DFT results

| Compound | Symmetry | Theory | Powder d_eff [pm/V] | max. d_SHG (all polarizations parallel) [pm/V] | Miller's rule coefficient Δ [pm/V] |
|---|---|---|---|---|---|
| orthorhombic La2AgAlS5 | Cmc21 | r2SCAN | 5.50 | 9.89 | 0.026 |